First-principles data

r²SCAN run on tetragonal Sc₄Mg₃Pt in P4/mmm, #123 finished: CIELAB lightness = 77, redness (a*) = 0.00, CIELAB yellow-blue coordinate b* = 1, metric chroma C*ab = 1
r²SCAN run on tetragonal Zr₄IrAu in P4/mmm, #123 finished: product of resistivity and electron mean free path along the least favourable axis = 35.0 ×10⁻¹⁶ Ω m²
r2SCAN+rVV10 run on triclinic C₁₄H₁₁N₃O₂S in P1̄, #2 finished: formation energy per atom = -0.03 eV atom⁻¹
r²SCAN run on monoclinic Ca₅Au₄ in P2₁/c, #14 finished: elastic stiffness C11 = 68.2 GPa, elastic stiffness C12 = 40.4 GPa, elastic stiffness C13 = 35.7 GPa, elastic stiffness C22 = 71.7 GPa, elastic stiffness C23 = 36.9 GPa, elastic stiffness C33 = 54.5 GPa
r2SCAN+U run on triclinic CoFeV₄O₁₂ in P1, #1 finished: hole effective mass mh* at 4° from [010] = 14 m_e, valence-band hole effective mass at an angle of 10° to c = 18 m_e
r²SCAN run on Ni3Pd4Cu2 in C2/m finished: magnetic moment per atom = 0.40 μ_B/atom
r²SCAN run on CaTi2Pt2 in I4/mmm finished: imaginary part of the interband dielectric function at 3 eV = 8.1, imaginary part of the interband dielectric function at 5 eV = 13
r²SCAN run on hexagonal ThGa₂ in P6/mmm, #191 finished: optical dielectric constant (real part, 633 nm) = -1.3, ε″(633 nm) = 21